RuTaO4 (C2/m) | r²SCAN (remark: the magnetic order is undecided) | largest site-resolved magnetic moment: 0.60 μB | net magnetization: 0.00 T | Fermi-level spin polarization magnitude: 0.00 % | ferromagnetic stabilization energy relative to the lowest competing magnetic order: -2.3 meV per magnetic atom
Co2Ni3Te (P63/m) | r²SCAN | largest site-resolved magnetic moment: 2.07 μB | net magnetization: 0.76 T | Fermi-level spin polarization magnitude: 55 % | ferromagnetic stabilization energy relative to the lowest competing magnetic order: 63 meV per magnetic atom
CoNi3GaGe3 (Pm) | r²SCAN (remark: the magnetic order is undecided) | largest site-resolved magnetic moment: 0.92 μB | net magnetization: 0.00 T | Fermi-level spin polarization magnitude: 0.00 % | ferromagnetic stabilization energy relative to the lowest competing magnetic order: -0.6 meV per magnetic atom
CsSc4FePtTe2 (P4/mmm) | r²SCAN (remark: the magnetic order is undecided) | largest site-resolved magnetic moment: 2.03 μB | net magnetization: 0.04 T | Fermi-level spin polarization magnitude: 28 % | ferromagnetic stabilization energy relative to the lowest competing magnetic order: 4 meV per magnetic atom
Sr3N8 (P4/mmm) | r²SCAN+rVV10 | largest site-resolved magnetic moment: 0.28 μB | net magnetization: 0.00 T
CoPt2 (R-3m) | r²SCAN | largest site-resolved magnetic moment: 2.22 μB | net magnetization: 0.00 T | Fermi-level spin polarization magnitude: 0.00 % | ferromagnetic stabilization energy relative to the lowest competing magnetic order: -25 meV per magnetic atom
V2(PO4)3 (R-3) | r²SCAN+U (remark: the magnetic order is undecided) | largest site-resolved magnetic moment: 0.81 μB | net magnetization: 0.05 T | ferromagnetic stabilization energy relative to the lowest competing magnetic order: 0.0 meV per magnetic atom
TiCoRh2 (P4/mmm) | r²SCAN | largest site-resolved magnetic moment: 2.11 μB | net magnetization: 0.52 T | Fermi-level spin polarization magnitude: 47 % | ferromagnetic stabilization energy relative to the lowest competing magnetic order: 39 meV per magnetic atom